{"formula": "α-Al₂O₃", "sg": "R3̄c, #167", "case": "Zr–La defect pair (Zr_Al–La_Al), charge -1, spin 1, about C1 symmetry, nucleus: Al with 6 O at 1.83 to 2.03 Å, 3.53 Å from the atom with the most spin", "xc": "r2SCAN on HSE06 geometries", "remark": "the isotropic part lacks core polarization", "²⁷Al isotropic hyperfine coupling constant [MHz]": 11.3, "²⁷Al anisotropic hyperfine constant b (A∥ = a + 2b) [MHz]": 0.64}
{"formula": "2H-AlN", "case": "vacancy–Sc defect pair (Va_N–Sc_Al), charge -2, spin 1/2, about C1 symmetry, nucleus: Al with 3 N at 1.95 to 1.97 Å, 2.81 Å from the atom with the most spin", "xc": "HSE06", "remark": "the isotropic part lacks core polarization", "²⁷Al isotropic hyperfine coupling constant [MHz]": 164, "²⁷Al anisotropic hyperfine constant b (A∥ = a + 2b) [MHz]": 12.6}